Simulation summary

We ran r2SCAN-L on monoclinic Ca2Cu4SSe3 (Cm, No. 8) (remark: doubtful: it includes the strain energy of another functional's geometry) and found that its mixing energy relative to CaCu2S2 and CaCu2Se2 in the P-3m1 structure is 4.911 meV/atom.